α-cristobalite SiO2(101) surface with 4.9 single silanol groups/nm², reaction Ge-O-H* + InMe3 → Ge-O-InMe2* + CH4 (next cycle's ligand exchange; following O-H* + GeCl4 → O-GeCl3* + HCl and then O-GeCl3* + H2O → O-GeCl2(OH)* + HCl and then O-GeCl2(OH)* + H2O → O-GeCl(OH)2* + HCl and then O-GeCl(OH)2* + H2O → O-Ge(OH)3* + HCl; the grafted Ge is bonded to one O of the surface), 1.63 nm² cell by r²SCAN+rVV10 (remark: this method missed its lab check on barriers) -> Ea (from the adsorbed state) 0.65 eV, relative energy of the TS (separated reactants = 0) -0.26 eV, E(TS) − E(adsorbed products) 1.57 eV, overall barrier height including desorption, max(Ej − Ei) over all states i and later states j 0.65 eV
Ge(110) surface with each topmost Ge atom bonded to one H atom, etch step (*Ge)(*GeH)Ge(OH)2 + HF(g) → (*Ge)GeF(OH)2 + *GeH2 (HF breaking the Ge-Ge chain bond; once the site has reacted with 1 H2O), 1.36 nm² cell by HSE06-D3(BJ)//r²SCAN+rVV10 (remark: r2SCAN+rVV10 missed its lab check on barriers; a higher saddle may lie on the way) -> energy barrier from the adsorbed reactants to the transition state 1.94 eV, relative TS energy (separated reactants = 0) 1.36 eV, energy barrier for the reverse reaction 0.97 eV
β-Si3N4(0001) with 6.0 F and 6.0 NH per nm², ligand transfer F* + AlCl3 → Cl* + AlFCl2, which hands Cl to a top Si atom (originally bonded to 3 N and 1 F), 1.50 nm² cell by ωB97M-V//r²SCAN+rVV10 (remark: r2SCAN+rVV10 missed its lab check on barriers; a higher saddle may lie on the way; the saddle covers only part of the step; the saddle may be that of another motion) -> intrinsic activation energy (relative to the adsorbed reactant) 0.97 eV, transition-state energy vs. reactants at infinite separation -0.09 eV, reverse reaction barrier with the products still adsorbed 0.65 eV, highest overall barrier between any state and a later state, with the desorption step counted 1.44 eV
H/Si(100)-(2×1) with one H at each end of every dimer, reaction Si-H* + Zr(MeCp)2Me(OMe) → Si-Zr(MeCp)2(OMe)* + CH4 (ligand exchange on a hydrogen-ended surface), 1.18 nm² cell by RPBE//r²SCAN+rVV10 (remark: not checked against measurements; crowded by its periodic images) -> Ea (from the adsorbed state) 1.71 eV, relative energy of the TS (separated reactants = 0) 2.17 eV, E(TS) − E(adsorbed products) 1.70 eV, overall barrier height including desorption, max(Ej − Ei) over all states i and later states j 2.17 eV